Computed values

According to RPBE at r²SCAN's lattice, a Si atom occupying an In lattice site adjacent to a N atom occupying an O lattice site in bixbyite In$_2$O$_3$ (charge +4, C1 symmetry, local vibrational mode: the highest of 6 found about its light atoms, shared by the defect's Si and N) (remark: its lab check passed, but had no case like this; the defect has a further local mode, which wasn't calculated) has a ν$_{harm}$ of 962 cm^-1.
At the PBEsol level, N on the B site in hexagonal BN (at the measured lattice, charge +2, D3h symmetry, atom: the defect's N, with 3 N as neighbours) shows an Einstein wavenumber ν̃_E in the stiffest direction with the remaining atoms held fixed of 1106 cm^-1.
According to r²SCAN, an O atom (bonded to 2 In and 2 Zn; 3.65 Å from the defect) at an O vacancy holding two H (charge +2; as one H on metal and a hydroxyl; the missing O was bonded to 4 Zn; nearest metals Zn at 1.9 Å, Zn at 2.0 Å, Zn at 2.2 Å, Zn at 2.4 Å and Zn at 2.7 Å) in amorphous indium zinc oxide with an atomic In:Zn ratio of 1:5 (remark: not checked against measurements; a learned potential made the glass; without the cell's charged background, about 0.2 eV higher per unit of positive charge; with the core hole its sign may differ) has an initial-state oxygen 1s core-electron binding energy minus its mean value in the film without defects of 0.52 eV and an O 1s binding energy shift without final-state effects, relative to the same atom in the absence of the defect of -0.01 eV.
At the PBEsol level, a 2-atom platinum cluster on oxygen-covered W(110) (1/2 monolayer, three-fold hollows, 2×1) (unreacted with the surface) (remark: the same calculation in r2SCAN+rVV10 missed its lab check; rests on an intact structure that is metastable against reacting with the surface) shows an energy of the heaped or upright form relative to the flat-lying form of 3.13 eV.
According to HISS, an interstitial H atom near the interface of an Al$_2$O$_3$ layer on Si(001) (0.8 Å into the amorphous Al2O3 from interface 2, the lower (001) face of Si against Al2O3, bonded to 1 O at charge +1, bonded to 1 Si at charge -1) (remark: one site in one model; one charge is only metastable; the defect moves or rebonds away from this site; its depth differs with its charge; the same calculation in HSE06 missed its lab check) has a defect level (0/-1) above E$_V$ of silicon of -0.70 eV.
According to LAK on r²SCAN geometries, an O atom (bonded to 1 In and 2 Ga; 2.95 Å from the defect) at an O vacancy (charge +2; the missing O was bonded to 2 Ga; nearest metals Ga at 1.9 Å, Ga at 2.7 Å, Ga at 2.8 Å, In at 2.8 Å and Ga at 3.1 Å) in amorphous indium gallium oxide with an atomic In:Ga ratio of 1:2 (remark: such values missed their lab check; a learned potential made the glass) has a ¹⁷O quadrupolar coupling constant C_Q of 4.32 MHz.
At the harmonic transition-state theory on RPBE//rev-vdW-DF2 level, the reaction AlH(N(CH3)2)* → Al(N(CH3)2)* + H* on Al/Ru-terminated RuAl(110) shows a log10(k$_f$/s⁻¹) at 200 °C of 11.8, a log10(k$_f$/s⁻¹) at 300 °C of 12.1 and a log10(k$_f$/s⁻¹) at 400 °C of 12.3.
According to one-shot HSE06 on r²SCAN+rVV10 orbitals and geometries, an unsupported (111) nanosheet comprising 6 cationic layers of orthorhombic Pca21-HfO$_2$ (polar axis c, with 1 × (OH⁻ added on the positive face and H⁺ added on the negative face), doped with 2 N for O and 1 O vacancy per 45 Å² cell, dopants in the outermost cation layer at the polarization's positive face) (remark: the same calculation in r2SCAN+rVV10 missed its lab check; includes a lasting rearrangement of the host; the doped film is only metastable with the dopants in the middle) has a segregation energy relative to the middle of the film (negative if favorable) of -1.128 eV per N.
According to PBEsol on HSE06 geometries, a Ta atom occupying a Zr lattice site adjacent to an Al atom occupying a Zr lattice site in m-ZrO$_2$ (charge -1, spin 1/2, about C1 symmetry, nucleus: Ta with 7 O at 2.02 to 2.23 Å, part of the defect and with the most spin) (remark: transition-metal guests' couplings missed their lab check; the orbital term is left out, and may be large; the isotropic part lacks core polarization) has an A$_{dip}$(¹⁸¹Ta) (A∥ = A$_{iso}$ + 2A_dip) of 56.4 MHz.
According to DD-RSH-CAM, a Cd atom occupying an Al lattice site in In$_3$AlAs$_4$ (space group No. 215) (an ordered alloy) has a d$_{min}$(Cd–As), q = -1 of 2.63 Å and a magnitude of the Cd displacement from its lattice site for defect charge -1 of 0.01 Å.
At the r²SCAN level, an O atom (neighbours Ga at 1.84 Å (which has 4 O), Zn at 1.95 Å (4 O), In at 2.04 Å (5 O); 2.58 Å from the defect) at interstitial H (charge -1; as H on metal; nearest metals Zn at 1.7 Å, Ga at 1.7 Å, Zn at 2.6 Å, Ga at 3.2 Å and In at 3.3 Å) in amorphous oxide with a metal composition of In:Ga:Zn = 1:1:2 (remark: not checked against measurements; a learned potential made the glass; usually not the lowest form at this charge; includes a lasting rearrangement of the glass; without the cell's charged background, about 0.2 eV higher per unit of positive charge; with the core hole its sign may differ) shows an initial-state oxygen 1s core-electron binding energy minus its mean value in the film without defects of -1.02 eV and an O 1s binding energy shift without final-state effects, relative to the same atom in the absence of the defect of -0.88 eV.
According to r²SCAN+rVV10, the etch step HCl(g) → Cl (on 1 Ga) + H (on 1 O) (HCl splitting its H-Cl bond, starting over Ga and O) on fluorinated β-Ga$_2$O$_3$(010) (2.9 nm⁻² terminal F, 8.7 nm⁻² bridging F) (1.37 nm² cell) (remark: not checked against measurements; the surface is metastable, as it has a lower form) has an E(TS) − E(adsorbed reactants) of 0.48 eV, a transition-state energy relative to the separated reactants of -0.27 eV and an E$_a$ (reverse) of 0.48 eV.